Within LAK, the Mn-Ga-Sn compound MnGaSn (I4mm, no. 107) (+0.5% biaxial strain in the (001) plane) is found to have a mean density of states in a window of roughly ±0.4 eV centred on EF of 0.475 states/eV per atom and a largest atomic spin magnetic moment of 3.868 μB.

Within BLYP, BaPdSi2Ge (Fmm2) is found to have a mean density of states in a window of roughly ±0.4 eV centred on EF of 0.376 states/eV per atom and an alloy formation enthalpy from the I4mm parent compounds BaPdSi3 and BaPdGe3 of 6.922 meV/atom.

Within PBEsol, the Ca-Ag-Au-In compound Ca6AgAuIn4 (I4/mmm, no. 139) is found to have a mean density of states in a window of roughly ±0.4 eV centred on EF of 0.522 states/eV per atom.

Hf4Sn2Bi5Sb (Fmm2) was studied in BEEF-vdW, where its mean density of states in a window of roughly ±0.4 eV centred on EF equals 0.456 states/eV per atom and its alloy formation enthalpy from the P-4m2 parent compounds Hf2SnSb3 and Hf2SnBi3 equals 13.59 meV/atom.

MnFeAs4 (manganese iron arsenide) (P2/m, no. 10) was studied in PBEsol, where its mean density of states in a window of roughly ±0.4 eV centred on EF equals 0.474 states/eV per atom, its spin polarization near the Fermi level equals -46.46 % and its largest atomic spin magnetic moment equals 1.103 μB.

the Ti-Co-Ir-Al compound Ti3CoIr2Al6 (Cmmm, no. 65) (at 20 GPa) was studied in vdW-DF, where its mean density of states in a window of roughly ±0.4 eV centred on EF equals 0.583 states/eV per atom.

Within r2SCAN, BaSr3Pt2I2 (barium strontium platinum iodide) (Pm, no. 6) is found to have a mean density of states in a window of roughly ±0.4 eV centred on EF of 0.425 states/eV per atom, a Hill-averaged shear modulus GH of 14.31 GPa, an aggregate Young's modulus Y (VRH) of 37.18 GPa, a highest zone-center phonon frequency of the computed cell of 142.0 cm-1, a Poisson's ratio from the Hill-averaged bulk and shear moduli of 0.299 and a longitudinal sound velocity vl (polycrystalline) of 2.794 km/s.

Within r2SCAN, Ti5SnIn2O2 (titanium tin indium oxide) (I4/mmm, no. 139) is found to have a mean density of states in a window of roughly ±0.4 eV centred on EF of 0.787 states/eV per atom and a highest zone-center phonon frequency of the computed cell of 542.5 cm-1.

Within HSE06, the Zr-V-Cr compound Zr2VCr (R-3m, no. 166) is found to have a mean density of states in a window of roughly ±0.4 eV centred on EF of 0.647 states/eV per atom, a spin polarization near the Fermi level of -29.06 % and a largest atomic spin magnetic moment of 3.601 μB.

Within optB86b-vdW, Nb4S3Se5 (P3m1) (+1.2% uniaxial strain along [1-100]) is found to have a mean density of states in a window of roughly ±0.4 eV centred on EF of 0.737 states/eV per atom.

Ba3FeBi2O9 (barium iron bismuth oxide) (P-3m1, no. 164) (at 6 GPa) was studied in AM05+U, where its mean density of states in a window of roughly ±0.4 eV centred on EF equals 0.078 states/eV per atom, its spin polarization near the Fermi level equals -40.26 % and its largest atomic spin magnetic moment equals 4.144 μB.

WTi5C4Si2 (P3m1, no. 156) was studied in GAM, where its mean density of states in a window of roughly ±0.4 eV centred on EF equals 0.302 states/eV per atom.